Calculated properties

compound & case & method & remark & electrode/dielectric interfacial bond density, Pt (electrode) to O (oxide) [per nm²] & mean Pt-O bond length across the electrode/oxide interface [Å] & electrode/dielectric interfacial bond density, Pt (electrode) to Si (oxide) [per nm²] & mean Pt-Si bond length across the electrode/oxide interface [Å] \\
\hline
amorphous SiO2 between (111)-oriented platinum electrodes & interface 2 & DFT-r2SCAN & one small model of the interface & 3.0 & 2.13 & 2.0 & 2.32 \\